GaAlPAs (space group Pmm2, orthorhombic) (biaxially strained by +0.5% in the (001) plane) was studied in LDA, where its strain-induced change in total energy equals 0.417 meV atom⁻¹ and its direction-averaged in-plane stress σip (positive for tension) equals 0.619 GPa.